The reaction HCl(g) → Cl(surface) + 1/2 H2(g) on initially bare Pd(111), after adsorbing 3.8 Cl per nm² (0.79 nm² cell) was studied in r2SCAN+rVV10 (remark: this method missed its lab check; its electronic state is in doubt; r2SCAN+rVV10's magnetism here may be an artefact), where its mean energy of reaction for building up this coverage from zero equals -1.15 eV.